Simulation summary

Task: estimate the BEEF-vdW result for the (10-10) surface of CaCuBi (P63mc) (15.9 Å film).
Answer: conduction band minimum below the vacuum level 4.03 eV

Q: What does HSEsol give for a sheet of 12H-CdI2 (P-3m1) (3 layers)?
A: The conduction band minimum below the vacuum level is 3.77 eV.

Task: estimate the HSE06 result for a neutral S vacancy (next to 1 Re and 2 Ta) in a sheet of TaMoReS6 (27-atom cell).
Answer: conduction band minimum below the vacuum level 4.50 eV

Task: estimate the rSCAN result for a neutral titanium antisite on the hafnium site (Ti_Hf) (site 2 of 4) in a sheet of ordered Hf0.8Ti0.2S0.2Se1.8 (30 atoms per supercell).
Answer: conduction band minimum below the vacuum level 5.34 eV

Q: What does HSE06 give for the (010) surface plane of orthorhombic GaO (Immm) (slab thickness = 4.0 Å)?
A: The conduction band minimum below the vacuum level is 2.46 eV.

Task: estimate the HSE06 result for the (100) surface plane of orthorhombic K2NaI3 (Immm) (slab thickness = 7.2 Å).
Answer: conduction band minimum below the vacuum level 1.90 eV

Q: What does HSE06 give for the (100) surface of YVO3 (Pnma) (8.4 Å film)?
A: The conduction band minimum below the vacuum level is 2.27 eV.

Q: What does HSE06 give for the (100) surface plane of orthorhombic ordered K0.2Na0.8I (Immm) (slab thickness = 6.9 Å)?
A: The conduction band minimum below the vacuum level is 2.14 eV.

Q: What does r2SCAN give for a sheet of PtSSe (C2/m) (3 layers)?
A: The conduction band minimum below the vacuum level is 4.72 eV.

Task: estimate the HSE06 result for the (10-10) surface plane of trigonal In6N3PAs2 (P31m) (slab thickness = 5.8 Å).
Answer: conduction band minimum below the vacuum level 4.43 eV

Task: estimate the r2SCAN result for the (11-20) surface plane of rhombohedral Al2B2P3Sb (R3m) (slab thickness = 7.3 Å).
Answer: conduction band minimum below the vacuum level 4.41 eV

Task: estimate the r2SCAN result for the (010) surface plane of monoclinic La2C2O (C2/c) (slab thickness = 8.6 Å).
Answer: conduction band minimum below the vacuum level 1.97 eV

Task: estimate the HISS result for the (100) surface of Na2ZnSiSe4 (I-4) (13.3 Å film).
Answer: conduction band minimum below the vacuum level 3.05 eV

Q: What does BEEF-vdW give for a two-dimensional (2D) nanosheet of In2Po5?
A: The conduction band minimum below the vacuum level is 3.96 eV.

Q: What does PBEsol give for the (001) surface of tolovkite (IrSbS) (P213) (6.0 Å film)?
A: The conduction band minimum below the vacuum level is 4.53 eV.

Task: estimate the LDA result for a sheet of PdSnS4 (P2/m) (1 layer).
Answer: conduction band minimum below the vacuum level 5.61 eV

Q: What does HSE06 give for the (100) surface of YAsO (Imm2) (3.9 Å film)?
A: The conduction band minimum below the vacuum level is 3.33 eV.

Task: estimate the r2SCAN+D3(BJ) result for a two-dimensional (2D) nanosheet of triclinic ordered ReS0.5Se0.5Te (P-1) (2 layers thick).
Answer: conduction band minimum below the vacuum level 4.08 eV

Task: estimate the HSE06 result for the (100) surface plane of tetragonal ordered Zr0.5Ti0.5O2 (P-421m) (slab thickness = 7.1 Å).
Answer: conduction band minimum below the vacuum level 4.33 eV

Task: estimate the r2SCAN result for the (010) surface plane of monoclinic Be2ZnTe3 (Cc) (slab thickness = 12.2 Å).
Answer: conduction band minimum below the vacuum level 3.19 eV

Task: estimate the HISS result for the (10-11) surface plane of trigonal SrAg2Te2 (P-3m1) (slab thickness = 3.5 Å).
Answer: conduction band minimum below the vacuum level 2.71 eV

Task: estimate the r2SCAN result for a two-dimensional (2D) nanosheet of rhombohedral ZrBrCl (R3m) (4 layers thick) (remark: doubtful).
Answer: conduction band minimum below the vacuum level 4.05 eV

Task: estimate the HSE06 result for the (100) surface plane of tetragonal Li2PtF6 (P42/mnm) (slab thickness = 7.0 Å).
Answer: conduction band minimum below the vacuum level 8.39 eV

Q: What does r2SCAN give for the (100) surface of CsCu2Cl2I (P21/m) (14.1 Å film)?
A: The conduction band minimum below the vacuum level is 2.06 eV.